DFT results

* Zr6In2ON (I4/mmm): DFT-r2SCAN Vzz at the In nucleus 2.32 ×10²¹ V/m², EFG asymmetry parameter η at the In site 0.00, abs(CQ) for In 43.2 MHz, highest nuclear quadrupole resonance frequency of indium 7.21 MHz, Vzz at the O nucleus 3.50 ×10²¹ V/m², EFG asymmetry parameter η at the O site 0.00
* FePt2Au (P4/mmm): DFT-r2SCAN modulus of rigidity (G) 52.4 GPa, E-modulus 145 GPa, Poisson ratio 0.38, calculated density 17.5 g/cm3, bulk modulus B 201 GPa, AU 0.56
* MgAgBi (F-43m): DFT-HSE06 bandgap calculated with spin–orbit coupling (SOC) 0.00 eV
* Ta2CrFe (Cmcm): DFT-r2SCAN abs. cross section per particle volume (small sphere in water, 400–700 nm) 11 μm²/μm³, abs. cross section per particle volume (small sphere in water, 700–1350 nm) 3.6 μm²/μm³
* Y6CTe3Se2 (C2/m): r2SCAN+rVV10 C44 58.2 GPa, C55 59.2 GPa, C66 47.4 GPa, C15 -18.5 GPa, C25 19.1 GPa, C35 2.0 GPa
* ordered Hf0.5Zr0.5O2 (I4_1md): GW (G0W0 from r2SCAN) theoretical smallest valence-to-conduction band separation at the same k-point 5.97 eV, Z_VBM 0.77, quasiparticle weight at the conduction band minimum 0.82, bandgap calculated with spin–orbit coupling (SOC) 5.95 eV, theoretical smallest direct gap including spin–orbit coupling (SOC) 5.98 eV
* LaAu3Al (P63/mmc): DFT-r2SCAN 3p orbital population per Al atom (occupied states) 2.4, occupied Al 3p band center relative to the Fermi level -4.07 eV
* PtCu2Zn4 (I4/mmm): DFT-r2SCAN (remark: metallic, and in good metals electrons carry most of the heat) ratio of bulk to shear moduli (K/G) 2.56, longitudinal elastic wave velocity (vl) 4.57 km/s, shear-wave speed cs 2.31 km/s, average acoustic velocity 2.59 km/s, Debye temperature 317 K, amorphous limit of the lattice thermal conductivity 0.86 W m-1 K-1
* RhPd7Pt4 (P-3m1): DFT-r2SCAN total magnetic moment per atom 0.38 Bohr magnetons per atom
* ordered Mg0.5Zn0.5Ga (Pnma): DFT-r2SCAN modulus of rigidity (G) 27.3 GPa, E-modulus 72.1 GPa, Poisson ratio 0.32, calculated density 5.51 g/cm3, bulk modulus B 66.3 GPa, AU 0.46
* TmMo2SbO9 (C2/c): DFT-r2SCAN me* at 17° from c 1.9 mₑ, effective electron mass in the b direction 3.1 mₑ, mn* at 17° to the bc-plane normal 3.7 mₑ
* ordered ZrPdAgIn0.5Al0.5 (P-4m2): DFT-r2SCAN volume per atom 17.8 Å3/atom